- Na2GeS3 (Cmc21, #36): r²SCAN+rVV10 total magnetic moment per atom 0.00 Bohr magnetons per atom